DFT (PBEsol) predicts that Zr4Pd4LiAg3 (Imm2) (remark: doubtful: the cell and its end members may not have kept one structure) has an alloy formation enthalpy from the I4mm parent compounds ZrPdAg and ZrPdLi of -9.503 meV per atom.